Calculated properties

PET-MAD, by classical dynamics at 300 K predicts that SrGe2 (strontium germanide) in #141 (temperature: 800) has a linear expansion coefficient α at room temperature from uMLIP molecular dynamics of 18.4 ppm/K.
PBE predicts that ZrOS in P63mc has a ΔEf of -2.34 eV/atom.
PBE gives gamma-FeLiO2 a largest atom-resolved magnetic moment of 3.55 Bohr magnetons, a saturation magnetization of 0.00 T and an energy of the lowest non-ferromagnetic order relative to the ferromagnetic state of -192 meV per magnetic atom. As measured, it has an ordered moment of 4.5 μB (tetragonal, for Fe, 77 K).
r2SCAN gives K2CrAs2 in Cmcm an average volume per atom of 28.8 Å³ per atom.